Calculated properties

low-density a-InGaZnO<sub>4</sub> model with ρ = 5.24 g·cm⁻³, H atom (neighbours Zn at 1.68 Å (which has 3 O), Zn at 1.68 Å (3 O); nearest O at 2.87 and 2.94 Å) at an O vacancy holding one H (charge 0; as H on metal; the missing O was bonded to 1 In and 2 Zn; nearest metals Zn at 1.6 Å, Zn at 2.0 Å, In at 2.1 Å, Zn at 3.8 Å and In at 4.0 Å) by HSE06 on r²SCAN geometries (remark: a learned potential made the glass; it may ionize in a larger cell; this form is never the stable one in HSE06) -> s contribution to the local spin moment in the PAW sphere 0.025 electrons
a-InGaZnO (In:Ga:Zn = 2:1:3), In atom (neighbours O at 2.06, 2.09, 2.16, 2.16 and 2.19 Å; nearest metal Zn at 2.99 Å; 4.42 Å from the defect) at an O vacancy with one H 3.0 Å away (charge 0; as H on metal; the missing O was bonded to 2 In and 2 Zn; the metals nearest to the vacant site are In at 1.8 Å, Zn at 2.1 Å, Zn at 2.1 Å, Zn at 2.5 Å and Zn at 3.4 Å) by r²SCAN (remark: a learned potential made the glass; the structure isn't a minimum in HSE06; this form is never the stable one in HSE06) -> s contribution to the local spin moment in the PAW sphere 0.003 electrons, p-electron spin moment of the atom within its PAW sphere 0.002 electrons, on-site d spin population (PAW sphere) 0.001 electrons
a-InGaZnO (In:Ga:Zn = 3:1:1), In atom (neighbours O at 2.07, 2.15, 2.21 and 2.34 Å; nearest metal In at 3.02 Å; 2.2 Å from the defect) with the most spin in its sphere at an O vacancy holding one H (charge 0; as H on metal; the missing O was bonded to 1 In and 3 Zn; nearest metals Zn at 2.0 Å, Zn at 2.0 Å, In at 2.2 Å, Zn at 2.8 Å and In at 3.0 Å) by LAK on r²SCAN geometries (remark: a learned potential made the glass; it may ionize in a larger cell; this form is never the stable one in HSE06) -> s contribution to the local spin moment in the PAW sphere 0.077 electrons, p-electron spin moment of the atom within its PAW sphere 0.054 electrons, on-site d spin population (PAW sphere) 0.004 electrons
a-InGaZnO (In:Ga:Zn = 5:1:6), Zn atom (neighbours O at 1.91, 1.91 and 2.15 Å; nearest metal Ga at 2.78 Å; 1.67 Å from the defect) at an O vacancy holding one H (charge 0; as H on metal; the missing O was bonded to 1 In, 1 Ga and 1 Zn; nearest metals Zn at 1.7 Å, Ga at 1.8 Å, In at 2.3 Å, Zn at 3.4 Å and Zn at 3.5 Å) by r²SCAN (remark: a learned potential made the glass; it may ionize in a larger cell; this form is never the stable one in HSE06) -> s contribution to the local spin moment in the PAW sphere 0.027 electrons, p-electron spin moment of the atom within its PAW sphere 0.041 electrons, on-site d spin population (PAW sphere) 0.018 electrons
a-InGaZnO (In:Ga:Zn = 2:1:2), Ga atom (neighbours O at 1.84, 1.90, 1.93 and 1.98 Å; H at 1.89 Å; nearest metal Zn at 2.89 Å; 1.89 Å from the defect) at an O vacancy holding one H (charge 0; as H on metal; the missing O was bonded to 2 In and 1 Ga; nearest metals Ga at 1.6 Å, In at 1.7 Å, Ga at 3.3 Å, In at 3.4 Å and Zn at 3.5 Å) by LAK on r²SCAN geometries (remark: a learned potential made the glass; it may ionize in a larger cell; this form is never the stable one in HSE06) -> s contribution to the local spin moment in the PAW sphere 0.002 electrons, p-electron spin moment of the atom within its PAW sphere 0.006 electrons, on-site d spin population (PAW sphere) 0.004 electrons
a-InGaZnO (In:Ga:Zn = 1:4:1), In atom (neighbours O at 2.10, 2.15, 2.21 and 2.58 Å; nearest metal Ga at 2.98 Å; 3.49 Å from the defect) with the most spin in its sphere at an O vacancy holding one H (charge 0; as H on metal; the missing O was bonded to 3 Ga and 1 Zn; nearest metals Ga at 1.7 Å, Ga at 1.9 Å, Ga at 2.5 Å, Zn at 2.7 Å and Ga at 3.6 Å) by HSE06 on r²SCAN geometries (remark: a learned potential made the glass; it may ionize in a larger cell; this form is never the stable one in HSE06) -> s contribution to the local spin moment in the PAW sphere 0.229 electrons, p-electron spin moment of the atom within its PAW sphere 0.059 electrons, on-site d spin population (PAW sphere) 0.008 electrons
amorphous GaZnO_x (Ga/Zn = 1/2), O atom (neighbours Ga at 1.93 Å (which has 4 O), Ga at 1.93 Å (4 O), Zn at 2.08 Å (3 O), Zn at 2.23 Å (4 O); 4.88 Å from the defect) at an O vacancy holding one H (charge 0; as H on metal; the missing O was bonded to 1 Ga and 3 Zn; nearest metals Ga at 1.7 Å, Zn at 2.0 Å, Zn at 2.8 Å, Zn at 3.1 Å and Ga at 3.5 Å) by LAK on r²SCAN geometries (remark: a learned potential made the glass; the structure isn't a minimum in HSE06; it may ionize in a larger cell; this form is never the stable one in HSE06) -> s contribution to the local spin moment in the PAW sphere 0.010 electrons, p-electron spin moment of the atom within its PAW sphere 0.037 electrons
a-InGaZnO (In:Ga:Zn = 1:3:2), O atom (neighbours Zn at 1.86 Å (which has 2 O), Ga at 1.87 Å (5 O), Zn at 1.97 Å (4 O); 1.79 Å from the defect) at an O vacancy with one H 3.9 Å away (charge 0; as H on metal; the missing O was bonded to 2 Ga and 1 Zn; the metals nearest to the vacant site are Zn at 1.4 Å, Ga at 1.9 Å, Ga at 2.3 Å, Zn at 3.1 Å and Zn at 3.7 Å) by r²SCAN (remark: a learned potential made the glass; this form is never the stable one in HSE06) -> s contribution to the local spin moment in the PAW sphere 0.004 electrons, p-electron spin moment of the atom within its PAW sphere 0.070 electrons
amorphous InGaO_x (In/Ga = 1/2), O atom (neighbours Ga at 1.85 Å (which has 4 O), Ga at 1.86 Å (5 O), In at 2.20 Å (4 O); 3.64 Å from the defect) at an O vacancy holding one H (charge 0; as H on metal; the missing O was bonded to 1 In and 3 Ga; nearest metals Ga at 1.4 Å, Ga at 2.2 Å, In at 2.3 Å, Ga at 2.7 Å and Ga at 3.3 Å) by r²SCAN (remark: a learned potential made the glass; it may ionize in a larger cell; this form is never the stable one in HSE06) -> s contribution to the local spin moment in the PAW sphere 0.008 electrons, p-electron spin moment of the atom within its PAW sphere 0.032 electrons
amorphous InZnO_x (In/Zn = 1/2), O atom (neighbours Zn at 2.05 Å (which has 5 O), In at 2.18 Å (5 O), In at 2.25 Å (6 O), In at 2.31 Å (5 O); 3.13 Å from the defect) at an O vacancy with one H 2.0 Å away (charge 0; as H on metal; the missing O was bonded to 2 In and 2 Zn; the metals nearest to the vacant site are Zn at 1.9 Å, In at 2.0 Å, In at 2.2 Å, Zn at 3.0 Å and Zn at 3.3 Å) by r²SCAN (remark: a learned potential made the glass; it may ionize in a larger cell; this form is never the stable one in HSE06) -> s contribution to the local spin moment in the PAW sphere 0.004 electrons, p-electron spin moment of the atom within its PAW sphere 0.039 electrons
amorphous In-Ga-Zn oxide (In:Ga:Zn = 1:1:2), In atom (neighbours O at 2.09, 2.12, 2.14, 2.16 and 2.37 Å; nearest metal Ga at 3.08 Å; 4.77 Å from the defect) at an O vacancy with one H 4.7 Å away (charge 0; as H on metal; the missing O was bonded to 1 In and 2 Zn; the metals nearest to the vacant site are In at 1.6 Å, Zn at 2.2 Å, Zn at 2.4 Å, Zn at 3.1 Å and Ga at 3.4 Å) by HSE06 on r²SCAN geometries (remark: a learned potential made the glass; it may ionize in a larger cell; this form is never the stable one in HSE06) -> s contribution to the local spin moment in the PAW sphere 0.009 electrons, p-electron spin moment of the atom within its PAW sphere 0.004 electrons, on-site d spin population (PAW sphere) 0.001 electrons
a-InGaZnO (In:Ga:Zn = 2:3:1), O atom (neighbours Ga at 1.90 Å (which has 4 O), In at 2.11 Å (5 O), In at 2.25 Å (5 O), In at 2.29 Å (4 O); 2.61 Å from the defect) at an O vacancy with one H 3.4 Å away (charge 0; as H on metal; the missing O was bonded to 2 In and 2 Ga; the metals nearest to the vacant site are In at 2.2 Å, In at 2.3 Å, Zn at 2.4 Å, In at 2.7 Å and Ga at 3.2 Å) by LAK on r²SCAN geometries (remark: a learned potential made the glass; this form is never the stable one in HSE06) -> s contribution to the local spin moment in the PAW sphere 0.017 electrons, p-electron spin moment of the atom within its PAW sphere 0.056 electrons
a-InGaZnO (In:Ga:Zn = 1:3:6), Ga atom (neighbours O at 1.80, 1.86 and 1.87 Å; nearest metal Zn at 2.62 Å; 2.28 Å from the defect) with the most spin in its sphere at an O vacancy holding one H (charge 0; as H on metal; the missing O was bonded to 2 Ga and 2 Zn; nearest metals Zn at 2.0 Å, Zn at 2.1 Å, Ga at 2.1 Å, Ga at 2.3 Å and Zn at 3.1 Å) by r²SCAN (remark: a learned potential made the glass; this form is never the stable one in HSE06) -> s contribution to the local spin moment in the PAW sphere 0.070 electrons, p-electron spin moment of the atom within its PAW sphere 0.101 electrons, on-site d spin population (PAW sphere) 0.012 electrons
a-InGaZnO (In:Ga:Zn = 1:2:1), Zn atom (neighbours O at 1.87, 1.93 and 1.93 Å; nearest metal Ga at 3.13 Å; 2.02 Å from the defect) at an O vacancy with two H 2.4 and 2.7 Å away (charge +1; as H2; the missing O was bonded to 1 In, 1 Ga and 1 Zn; the metals nearest to the vacant site are Ga at 2.0 Å, Zn at 2.0 Å, In at 2.9 Å, Ga at 3.1 Å and Ga at 3.2 Å) by HSE06 on r²SCAN geometries (remark: a learned potential made the glass; this form is never the stable one in HSE06) -> s contribution to the local spin moment in the PAW sphere 0.019 electrons, p-electron spin moment of the atom within its PAW sphere 0.027 electrons, on-site d spin population (PAW sphere) 0.010 electrons
amorphous GaZnO_x (Ga/Zn = 5/1), Ga atom (neighbours O at 1.81, 1.87 and 1.93 Å; nearest metal Ga at 2.97 Å; 1.5 Å from the defect) with the most spin in its sphere at an O vacancy (charge +1; the missing O was bonded to 3 Ga; nearest metals Ga at 1.5 Å, Ga at 1.7 Å, Ga at 3.0 Å, Ga at 3.2 Å and Ga at 3.6 Å) by r²SCAN (remark: a learned potential made the glass; this form is never the stable one in HSE06) -> s contribution to the local spin moment in the PAW sphere 0.056 electrons, p-electron spin moment of the atom within its PAW sphere 0.078 electrons, on-site d spin population (PAW sphere) 0.016 electrons
amorphous In-Ga oxide (In:Ga = 3:1), In atom (neighbours O at 2.03, 2.09, 2.13 and 2.24 Å; nearest metal In at 2.90 Å; 2.02 Å from the defect) at an O vacancy with one H 3.4 Å away (charge 0; as H on metal; the missing O was bonded to 2 In and 1 Ga; the metals nearest to the vacant site are In at 2.0 Å, In at 2.1 Å, In at 3.4 Å, In at 3.5 Å and In at 3.7 Å) by LAK on r²SCAN geometries (remark: a learned potential made the glass; this form is never the stable one in HSE06) -> s contribution to the local spin moment in the PAW sphere 0.050 electrons, p-electron spin moment of the atom within its PAW sphere 0.058 electrons, on-site d spin population (PAW sphere) 0.012 electrons
a-InGaZnO (In:Ga:Zn = 1:1:4), H atom (neighbours Ga at 1.68 Å (which has 4 O), Zn at 1.71 Å (4 O), Zn at 2.20 Å (4 O); nearest O at 2.38 and 2.41 Å) at an O vacancy holding one H (charge 0; as H on metal; the missing O was bonded to 2 Ga and 2 Zn; nearest metals Ga at 1.8 Å, Zn at 1.8 Å, Zn at 2.5 Å, Ga at 2.6 Å and Zn at 3.3 Å) by r²SCAN (remark: a learned potential made the glass; it may ionize in a larger cell; this form is never the stable one in HSE06) -> s contribution to the local spin moment in the PAW sphere 0.003 electrons
amorphous In-Ga oxide (In:Ga = 1:5), O atom (neighbours Ga at 1.85 Å (which has 4 O), Ga at 1.93 Å (5 O), Ga at 1.99 Å (4 O); 2.76 Å from the defect) at an O vacancy holding one H (charge 0; as H on metal; the missing O was bonded to 3 Ga; nearest metals Ga at 1.8 Å, Ga at 2.1 Å, Ga at 2.1 Å, In at 3.2 Å and Ga at 3.4 Å) by r²SCAN (remark: a learned potential made the glass; it may ionize in a larger cell; this form is never the stable one in HSE06) -> s contribution to the local spin moment in the PAW sphere 0.008 electrons, p-electron spin moment of the atom within its PAW sphere 0.027 electrons
a-InGaZnO (In:Ga:Zn = 4:2:3), Ga atom (neighbours O at 1.88 and 1.90 Å; H at 1.62 Å; nearest metal Zn at 3.07 Å; 1.62 Å from the defect) with the most spin in its sphere at an O vacancy with one H 2.8 Å away (charge 0; as H on metal; the missing O was bonded to 2 In and 1 Ga; the metals nearest to the vacant site are Ga at 1.8 Å, Ga at 2.3 Å, In at 2.4 Å, Zn at 2.5 Å and In at 2.9 Å) by LAK on r²SCAN geometries (remark: a learned potential made the glass; it may ionize in a larger cell; this form is never the stable one in HSE06) -> s contribution to the local spin moment in the PAW sphere 0.136 electrons, p-electron spin moment of the atom within its PAW sphere 0.129 electrons, on-site d spin population (PAW sphere) -0.001 electrons
a-InGaZnO (In:Ga:Zn = 3:2:1), In atom (neighbours O at 2.06, 2.16, 2.21, 2.29, 2.35, 2.40 and 2.48 Å; nearest metal Zn at 2.88 Å; 4.09 Å from the defect) at an O vacancy holding one H (charge 0; as H on metal; the missing O was bonded to 4 In; nearest metals In at 2.1 Å, In at 2.1 Å, In at 2.1 Å, In at 2.6 Å and In at 2.9 Å) by LAK on r²SCAN geometries (remark: a learned potential made the glass; it may ionize in a larger cell; this form is never the stable one in HSE06) -> s contribution to the local spin moment in the PAW sphere 0.004 electrons, p-electron spin moment of the atom within its PAW sphere 0.002 electrons, on-site d spin population (PAW sphere) 0.001 electrons
amorphous GaZnO_x (Ga/Zn = 1/5), Zn atom (neighbours O at 1.94, 1.95 and 1.96 Å; nearest metal Zn at 2.51 Å; 2.25 Å from the defect) with the most spin in its sphere at an O vacancy holding one H (charge 0; as H on metal; the missing O was bonded to 5 Zn; nearest metals Zn at 2.0 Å, Zn at 2.2 Å, Zn at 2.2 Å, Zn at 2.4 Å and Zn at 2.5 Å) by HSE06 on r²SCAN geometries (remark: a learned potential made the glass; it may ionize in a larger cell; this form is never the stable one in HSE06) -> s contribution to the local spin moment in the PAW sphere 0.078 electrons, p-electron spin moment of the atom within its PAW sphere 0.061 electrons, on-site d spin population (PAW sphere) 0.009 electrons
amorphous InGaO_x (In/Ga = 1/1), O atom (neighbours In at 2.04 Å (which has 3 O), In at 2.07 Å (5 O), In at 2.10 Å (6 O); 2.98 Å from the defect) at an O vacancy with one H 3.2 Å away (charge 0; as H on metal; the missing O was bonded to 1 In and 2 Ga; the metals nearest to the vacant site are In at 1.6 Å, Ga at 2.0 Å, Ga at 2.7 Å, Ga at 3.5 Å and In at 3.7 Å) by HSE06 on r²SCAN geometries (remark: a learned potential made the glass; this form is never the stable one in HSE06) -> s contribution to the local spin moment in the PAW sphere 0.005 electrons, p-electron spin moment of the atom within its PAW sphere 0.061 electrons
a-InGaZnO (In:Ga:Zn = 4:1:1), In atom (neighbours O at 2.02, 2.04, 2.08 and 2.12 Å; nearest metal In at 3.31 Å; 2.71 Å from the defect) at an O vacancy (charge +1; the missing O was bonded to 2 In, 1 Ga and 1 Zn; nearest metals Zn at 1.9 Å, Ga at 2.0 Å, In at 2.5 Å, In at 2.7 Å and Ga at 3.2 Å) by LAK on r²SCAN geometries (remark: a learned potential made the glass; the structure isn't a minimum in HSE06; this form is never the stable one in HSE06) -> s contribution to the local spin moment in the PAW sphere -0.001 electrons, p-electron spin moment of the atom within its PAW sphere -0.002 electrons, on-site d spin population (PAW sphere) 0.000 electrons
amorphous GaZnO_x (Ga/Zn = 1/1), Zn atom (neighbours O at 1.90, 2.05 and 2.09 Å; nearest metal Zn at 2.65 Å; 1.9 Å from the defect) at an O vacancy holding one H (charge 0; as H on metal; the missing O was bonded to 1 Ga and 3 Zn; nearest metals Zn at 1.8 Å, Ga at 1.9 Å, Zn at 1.9 Å, Zn at 2.0 Å and Zn at 3.7 Å) by r²SCAN (remark: a learned potential made the glass; it may ionize in a larger cell; this form is never the stable one in HSE06) -> s contribution to the local spin moment in the PAW sphere 0.082 electrons, p-electron spin moment of the atom within its PAW sphere 0.058 electrons, on-site d spin population (PAW sphere) 0.007 electrons
amorphous GaZnO_x (Ga/Zn = 2/1), Ga atom (neighbours O at 1.81, 1.83, 1.90 and 1.99 Å; nearest metal Zn at 2.73 Å; 4.68 Å from the defect) at an O vacancy (charge +1; the missing O was bonded to 2 Ga and 1 Zn; nearest metals Ga at 1.8 Å, Zn at 1.9 Å, Ga at 2.2 Å, Ga at 2.7 Å and Zn at 3.3 Å) by HSE06 on r²SCAN geometries (remark: a learned potential made the glass; this form is never the stable one in HSE06) -> s contribution to the local spin moment in the PAW sphere 0.003 electrons, p-electron spin moment of the atom within its PAW sphere 0.003 electrons, on-site d spin population (PAW sphere) 0.001 electrons
amorphous InZnO_x (In/Zn = 1/1), H atom (neighbours In at 1.76 Å (which has 3 O), Zn at 2.09 Å (4 O); nearest O at 2.40 and 2.58 Å) at an O vacancy with one H 2.7 Å away (charge 0; as H on metal; the missing O was bonded to 2 In and 1 Zn; the metals nearest to the vacant site are In at 1.7 Å, Zn at 2.1 Å, In at 2.2 Å, In at 3.1 Å and Zn at 3.7 Å) by HSE06 on r²SCAN geometries (remark: a learned potential made the glass; this form is never the stable one in HSE06) -> s contribution to the local spin moment in the PAW sphere 0.060 electrons
amorphous InZnO_x (In/Zn = 5/1), O atom (neighbours Zn at 1.86 Å (which has 3 O), In at 2.07 Å (5 O), In at 2.13 Å (5 O); 2.74 Å from the defect) at interstitial H (charge 0; as H on metal; nearest metals Zn at 1.8 Å, In at 2.2 Å, In at 2.8 Å, In at 3.0 Å and Zn at 3.1 Å) by r²SCAN (remark: a learned potential made the glass; the structure isn't a minimum in HSE06; this form is never the stable one in HSE06) -> s contribution to the local spin moment in the PAW sphere 0.001 electrons, p-electron spin moment of the atom within its PAW sphere 0.047 electrons
amorphous In-Ga-Zn oxide (In:Ga:Zn = 2:1:1), O atom (neighbours Ga at 1.84 Å (which has 4 O), In at 2.12 Å (4 O), In at 2.18 Å (5 O); 3.22 Å from the defect) at an O vacancy with one H 2.3 Å away (charge 0; as H on metal; the missing O was bonded to 4 In; the metals nearest to the vacant site are In at 1.9 Å, In at 2.3 Å, In at 2.6 Å, In at 2.8 Å and In at 3.5 Å) by LAK on r²SCAN geometries (remark: a learned potential made the glass; this form is never the stable one in HSE06) -> s contribution to the local spin moment in the PAW sphere 0.007 electrons, p-electron spin moment of the atom within its PAW sphere 0.055 electrons
amorphous Ga2O3, Ga atom (neighbours O at 1.81, 1.84, 1.84 and 1.88 Å; nearest metal Ga at 3.10 Å; 4.6 Å from the defect) at an O vacancy holding one H (charge 0; as H on metal; the missing O was bonded to 3 Ga; nearest metals Ga at 1.7 Å, Ga at 2.5 Å, Ga at 2.7 Å, Ga at 3.2 Å and Ga at 3.7 Å) by LAK on r²SCAN geometries (remark: a learned potential made the glass; this form is never the stable one in HSE06) -> s contribution to the local spin moment in the PAW sphere 0.003 electrons, p-electron spin moment of the atom within its PAW sphere 0.003 electrons, on-site d spin population (PAW sphere) 0.001 electrons